Simulation summary

At the PBEsol+D3(BJ) level, BaHOI (P6_3mc) shows an electron effective mass m* of 0.34 m_e.
At the r²SCAN level, ordered Ba3Mo0.5W0.5O6 (R-3) shows an electron effective mass m* of 1.61 m_e.
At the r2SCAN+SOC level, BaLaAgS3 (Cmcm) shows an electron effective mass m* of 0.81 m_e.
According to HSE06+D3(BJ), Ag2ZrCl6 (R-3) (remark: doubtful) has an electron effective mass m* of 1.60 m_e.
At the LDA level, ordered Al0.5In0.5GaS2Se (P1) shows an electron effective mass m* of 0.16 m_e.
At the PBEsol level, Li3BiSe3S (Cm) (remark: doubtful) shows an electron effective mass m* of 0.58 m_e.
According to HSE06, MgY2ZrN4 (I-42m) has an electron effective mass m* of 0.79 m_e.
According to LDA, rubidium triiodoplumbate (I4/mcm) has an electron effective mass m* of 0.18 m_e.